DFT results

formula & space group & system & expt. & functional & result \\
\hline
CaGa$_2$AsH$_2$ & P1 & - & - & r2SCAN & volume 17.4 Å³/atom \\
Ca2Nb2O7 & Fd-3m & - & Ca2Nb2O7 (phase not stated): density 4.39 g/cm³ & r2SCAN & density 4.42 g/cm³; energy above competing phases 39 meV/atom; cohesive energy 6.52 eV/atom \\
Nb$_3$SbS$_6$ & Cm & temperature: 300 & - & Boltzmann equation in r2SCAN & mean lattice thermal conductivity at 300 K by the Boltzmann equation in r2SCAN 7.46 W/(m K); share of the lattice thermal conductivity that is tunnelling between modes at 300 K by the Boltzmann equation in r2SCAN 2 % \\
SiC & R$\bar{3}$m & - & - & r2SCAN+rVV10 & net moment 0.00 μB/atom \\
Tb$_3$CuGeO$_7$ & P6$_3$ & - & - & a learned potential, harmonic, on a structure that the potential relaxed and DFT didn't & lowest optical phonon at Γ (negative if imaginary) by a learned potential 66 cm⁻¹; highest phonon at Γ without the LO shift by a learned potential 786 cm⁻¹; lowest phonon among the waves that double the cell (negative if imaginary) by a learned potential 57 cm⁻¹; most imaginary phonon (negative, or 0 if there is none) by a learned potential 0 cm⁻¹; top of the phonon spectrum by a learned potential 809 cm⁻¹; mean phonon frequency by a learned potential 323 cm⁻¹ \\
ReGa$_3$ & Pnma & - & - & r2SCAN & density 10.19 g/cm³; energy above competing phases 20 meV/atom; states at Fermi level 0.25 per eV per atom \\
Cu2Ga2Se3S & C2 & - & - & r2SCAN with spin-orbit coupling & Rashba coefficient of the conduction edge in r2SCAN 0.21 eV Å; share of the conduction edge's spins on one axis in r2SCAN 69 %; overall share of the conduction edge's spins on one axis in r2SCAN 69 %; valley splitting of the valence edge in r2SCAN 0.000 meV \\
RbBr$_2$ & C2/m & - & - & r2SCAN+rVV10 & energy of formation -1.33 eV/atom \\